Calculated properties

compound & space group & functional & remark & enthalpy of mixing ΔH$_{mix}$ from the F-43m end members HgS and BeS [meV per atom] \\
\hline
BeHgS$_{2}$ & No. 115 & SCAN & doubtful: it includes the strain energy of another functional's geometry & 85.07 \\